Calculations on monoclinic Zr2ThO6 (#12) with SevenNet-0 (machine-learned potential) yield a heat of formation of -3.51 eV atom⁻¹.

With PET-OMAD-S (machine-learned potential), we obtain for MoPt3Pd3 (P63/m) a lowest optical-branch frequency at the BZ center (negative for an imaginary mode) of 82.39 1/cm.

With r2SCAN, we obtain for a substitutional lead impurity at the silver site (Pb(Ag)) (site 3 of 4) in monoclinic In6Ag4Au5 (#8) (site fraction 1/12) a DOS within ~0.4 eV of EF of 0.342 states/eV per atom.

With r2SCAN, we obtain for a neutral Fe-on-Sn antisite in FeZnSnO4 (Imma) (28-atom cell) an average nearest-neighbor outward relaxation at the defect site of 0.047 Å and a maximum host-atom displacement Δr_max of 0.149 Å.

Calculations on Sc2Cu2Zn3 (C2/m) with PET-OMat-S (machine-learned potential) yield an atomic volume of 16.2 Å³/atom.

With HSEsol, we obtain for the Ru(10-11) surface (d_slab = 6.1 Å) a DOS within ~0.2 eV of EF of 1.079 states/eV per atom.

With rev-vdW-DF2, we obtain for a substitutional cadmium impurity at the magnesium site (Cd(Mg)) in tetragonal AgAu9Mg2 (#123) (site fraction 1/4) (remark: doubtful: it includes the strain energy of another functional's geometry) a substitutional energy of 1.15 eV.

Calculations on the hexagonal Hf2Si(10-10) surface (#189) (d_slab = 6.3 Å) with vdW-DF2 yield a workfunction of 3.62 eV.